Within r2SCAN+D3(BJ)-ATM+SOC, monoclinic In$_{4}$S$_{3}$Se$_{3}$ [No. 6] is found to have a direction-averaged hole mass m$_{h}$ (harmonic mean) of 0.659 m₀.
Within r2SCAN+SOC, tetragonal SrCu$_{2}$SiS$_{4}$ [No. 121] is found to have a direction-averaged hole mass m$_{h}$ (harmonic mean) of 0.765 m₀.
monoclinic Al$_{2}$GaS$_{3}$ [No. 12] was studied in TASK, where its direction-averaged hole mass m$_{h}$ (harmonic mean) equals 1.570 m₀.
orthorhombic Mg$_{3}$Te$_{2}$Se [No. 71] was studied in HSE06, where its direction-averaged hole mass m$_{h}$ (harmonic mean) equals 0.468 m₀, its G$_{VRH}$ equals 36.13 GPa, its Hill-averaged Young's modulus equals 88.76 GPa, its MgSe–MgTe mixing energy (Fm$\bar{3}$m endmembers as reference) equals 23.35 meV atom⁻¹, its Voigt-Reuss-Hill Poisson ratio ν$_{VRH}$ equals 0.228 and its longitudinal wave speed c$_{L}$ in a polycrystal equals 4.693 km s⁻¹.
Within r2SCAN, CsMgTlF4 [I4mm] is found to have a direction-averaged hole mass m$_{h}$ (harmonic mean) of 1.264 m₀.
Within HLE16, AlPSiS [P3m1] is found to have a direction-averaged hole mass m$_{h}$ (harmonic mean) of 0.899 m₀.
Within SCAN+rVV10, cubic Na$_{3}$LiTi$_{4}$Ir$_{4}$Sn$_{4}$ [No. 215] is found to have a direction-averaged hole mass m$_{h}$ (harmonic mean) of 0.694 m₀ and an optical transition energy (median) of 3.143 eV.
tetragonal KAg$_{2}$VO$_{4}$ [No. 121] was studied in optB88-vdW, where its direction-averaged hole mass m$_{h}$ (harmonic mean) equals 1.209 m₀.
monoclinic TeO$_{3}$ (tellurium trioxide) [No. 12] was studied in r2SCAN+D3(BJ), where its direction-averaged hole mass m$_{h}$ (harmonic mean) equals 2.859 m₀.
Sn2Ge2SeTe3 [Cm] was studied in PBEsol (remark: doubtful: the gap is so narrow that the bands may be inverted), where its direction-averaged hole mass m$_{h}$ (harmonic mean) equals 0.093 m₀.
An ultrathin sheet of monoclinic In$_{2}$Sb$_{4}$Te$_{9}$ [No. 8] (1 layer) was studied in r2SCAN+D3(BJ), where its direction-averaged hole mass m$_{h}$ (harmonic mean) equals 0.310 m₀.
tetragonal In$_{2}$Al$_{2}$PAs$_{3}$ [No. 115] was studied in r2SCAN, where its direction-averaged hole mass m$_{h}$ (harmonic mean) equals 0.205 m₀.
Within r2SCAN+rVV10, monoclinic IrBr$_{3}$ (iridium(III) bromide) [No. 12] is found to have a direction-averaged hole mass m$_{h}$ (harmonic mean) of 1.314 m₀.
triclinic Sb$_{2}$InSe$_{4}$Cl [No. 2] was studied in PBEsol (remark: doubtful), where its direction-averaged hole mass m$_{h}$ (harmonic mean) equals 0.691 m₀.
Within r2SCAN, trigonal CsRbLi$_{2}$Mo$_{2}$O$_{8}$ [No. 143] (remark: doubtful) is found to have a direction-averaged hole mass m$_{h}$ (harmonic mean) of 5.883 m₀.
monoclinic MgZn$_{3}$Se$_{2}$TeS [No. 8] was studied in PBEsol, where its direction-averaged hole mass m$_{h}$ (harmonic mean) equals 0.282 m₀, its G$_{VRH}$ equals 23.25 GPa, its Hill-averaged Young's modulus equals 61.52 GPa, its highest zone-center phonon frequency of the computed cell equals 332.3 cm⁻¹, its MgZn$_{3}$Se$_{2}$Te$_{2}$–MgZn$_{3}$Se$_{2}$S$_{2}$ mixing energy (Cmm2 endmembers as reference) equals 14.91 meV atom⁻¹ and its Voigt-Reuss-Hill Poisson ratio ν$_{VRH}$ equals 0.323.